monoclinic Mg$_{3}$HfO$_{5}$ [P2/c, no. 13], without spin polarization
functional: r2SCAN meta-GGA
volume: 10.9 Å³ per atom

triclinic C$_{30}$H$_{10}$O$_{2}$N$_{10}$S$_{12}$ [P$\bar{1}$, no. 2]
functional: HSE06+D3
volume: 12.9 Å³ per atom

In2O [Ibam]
functional: r2SCAN meta-GGA
volume: 20.3 Å³ per atom

hexagonal TaPt$_{2}$B [P6$_{2}$22, no. 180]
functional: r2SCAN meta-GGA
volume: 14.6 Å³ per atom